DFT results

interstitial O near the interface of SiO2 on 4H-SiC(11-20), 1.7 Å into the 4H-SiC from interface 2, bonded to 3 Si at charge +2, bonded to 1 C + 1 Si at charge -2 | HISS (remark: one site in one model; a metastable level in HSE06; includes a wider rearrangement of the stack; the defect moves or rebonds away from this site; not converged with the cell's size; the same calculation in HSE06 missed its lab check) | transition level above valence band of 4H-SiC (+2/+1): 1.70 eV
pristine (110) surface of rutile TiO2, ordered monolayer of the carboxylic acid C7H6O2 (R-COOH → RCOO* + H*, R = phenyl, H* on a surface anion) | rev-vdW-DF2 (remark: not checked against measurements; sensitive to the slab's thickness; a small difference, which magnifies errors; at one density or more, not every molecule is bonded to the surface; at one density or more, protons moved, so the layer isn't quite the equation's product) | reaction energy per added molecule (on going from 3.49 to 5.23 per nm², negative if favourable): -1.2 eV